| Compound | System | Functional | Remark | Result |
|---|---|---|---|---|
| monoclinic Bi2O3(010) with an orthorhombic GeS(100) overlayer | - | r2SCAN+rVV10 | - | ideal work of separation 0.41 J/m^2; shortest interatomic distance across the interface 1.94 Å; interface dipole Δ 1.41 eV |
| interstitial hydrogen at the interface of GaAs grown on (001)-oriented germanium | 1.55 × 10¹⁴ atoms per square centimeter | r²SCAN | another sort of site lies lower | segregation energy relative to bulk germanium -0.12 eV; E_seg (relative to bulk GaAs) -0.42 eV; partition energy ΔE_part (GaAs − Ge) 0.30 eV |